{"formula": "GeSc2SeTe2S", "sg": "Imm2", "xc": "PET-OMAD-S (machine-learned potential)", "remark": "doubtful: the cell and its end members may not have kept one structure", "energy of mixing from GeSc2SeTe3 and GeSc2SeS3 in the Imm2 structure [meV/atom]": 39.97}